First-principles data

According to r2SCAN, LaMgSi2 in I41/amd has a R(450 nm) of 50 %, a R(550 nm) of 51 %, a R(633 nm) of 51 % and a R(650 nm) of 52 %.

At the HSE06 level, C<sub>5</sub>H<sub>4</sub>Cl<sub>2</sub>Cu<sub>3</sub>N<sub>3</sub> in P2<sub>1</sub>/m, no. 11 shows a theoretical band gap of 2.12 eV.

At the r2SCAN level, Ba6 O18 W3 Y2 in R-3m, no. 166 shows a 5p orbital population per Ba atom (occupied states) of 5.9, a Ba 5p-band center vs. VBM (occupied states) of -10.68 eV, a 4d orbital population per Y atom (occupied states) of 1.3, an Y 4d-band center vs. VBM (occupied states) of -2.49 eV, a 5d orbital population per W atom (occupied states) of 3.1 and a W 5d-band center vs. VBM (occupied states) of -3.96 eV.

According to r2SCAN, Cr1 Cu1 Rh6 in P4/mmm, no. 123 has a stiffness matrix element C<sub>11</sub> of 354 GPa, a stiffness matrix element C<sub>12</sub> of 187 GPa, a stiffness matrix element C<sub>13</sub> of 184 GPa, a stiffness matrix element C<sub>33</sub> of 354 GPa, a stiffness matrix element C<sub>44</sub> of 160 GPa and a stiffness matrix element C<sub>66</sub> of 169 GPa.

According to r2SCAN + spin-orbit coupling, EuHI in P4/nmm has a μ₀M_spin of 1.11 T.

According to r2SCAN, Ba2 Ir1 Rh1 Sn4 in Amm2, no. 38 has a L* value of 68, a CIELAB a* of 2, a CIELAB b* of -2 and a chroma in the CIE L*a*b* colour space of 3.

At the r2SCAN+rVV10 level, C8H5ClO3 in P21/c shows an energy separation ΔE to the next valence band of 0.00 eV.

According to r2SCAN, Ge6 Mg4 Pt7 in Im-3m, no. 229 has an ε<sub>2</sub> at 3 eV excluding the intraband (Drude) term of 15 and an ε<sub>2</sub> at 5 eV excluding the intraband (Drude) term of 8.2.

According to r2SCAN, Nb3 S6 Sr1 in P6<sub>3</sub>/mcm, no. 193 has an ε<sub>2</sub> at 0.5 eV excluding the intraband (Drude) term of 0.24, an ε<sub>2</sub> at 0.75 eV excluding the intraband (Drude) term of 0.00, an ε<sub>2</sub> at 1 eV excluding the intraband (Drude) term of 0.00, an ε<sub>2</sub> at 1.25 eV excluding the intraband (Drude) term of 0.00, an ε<sub>2</sub> at 1.5 eV excluding the intraband (Drude) term of 0.03 and an ε<sub>2</sub> at 2 eV excluding the intraband (Drude) term of 3.2.

According to r2SCAN, Mn3 Mo1 Ti2 in P4/mmm, no. 123 has a 3d orbital population per Ti atom (occupied states) of 2.9, an occupied Ti 3d band centre relative to E<sub>F</sub> of -1.86 eV, a 4d orbital population per Mo atom (occupied states) of 5.3, an occupied Mo 4d band centre relative to E<sub>F</sub> of -3.17 eV, a 3d orbital population per Mn atom (occupied states) of 6.0 and an occupied Mn 3d band centre relative to E<sub>F</sub> of -1.80 eV.

According to r2SCAN, Mg2AgZn3 in R-3m has a spectral extent of optical hyperbolicity of 0.00 eV and an average imaginary part of the interband relative permittivity (800–2500 nm) of 51.

According to r2SCAN, Ag1 C1 Y3 in Pm-3m, no. 221 has a saturation magnetic polarisation J<sub>s</sub> of 0.17 T and a spin polarisation at the Fermi level of 0.0 %.

According to r2SCAN+U, Cr1 F7 Pb2 in P2<sub>1</sub>/c, no. 14 has a shear modulus of 10.9 GPa, an E-modulus of 29.8 GPa, a ν of 0.36, a crystal density of 6.83 g cm⁻³, an inverse volume compressibility of 22.3 GPa and an A^U of 26.

According to r2SCAN+U, RaGdCuO2(BO3) in P4bm has a Bader partial charge averaged over Ra sites of 1.63 e, a Bader partial charge averaged over Gd sites of 2.20 e, a Bader partial charge averaged over Cu sites of 1.11 e, a Bader partial charge averaged over B sites of 2.41 e and a Bader partial charge averaged over O sites of -1.47 e.

At the r2SCAN+U+rVV10 level, Br6 Mn1 Na1 Rb2 in Fm-3m, no. 225 shows a Bader partial charge averaged over Rb sites of 0.88 e, a Bader partial charge averaged over Na sites of 0.86 e, a Bader partial charge averaged over Mn sites of 1.44 e and a Bader partial charge averaged over Br sites of -0.68 e.

At the r2SCAN level, In1 La6 Zn5 in Cmmm, no. 65 shows a zz component of the In electric-field-gradient tensor in its principal axis system of -1.13 ×10²¹ V/m², an EFG asymmetry parameter η at the In site of 0.24, an In NQCC (absolute value) of 21.1 MHz and a highest In NQR frequency of 3.50 MHz.